Computed values

We ran PBEsol on palladium as a solute on the (110) face of Mo [Im-3m] (unreconstructed, with the step along [1-11], on the vicinal (5 4 -1) surface with terraces 11.5 Å wide, one Pd per 8.1 Å of step, with Pd as an adatom on the terrace) (remark: converged only to about 0.04 eV) and found that its WF shift vs. the pristine surface is -0.21 eV.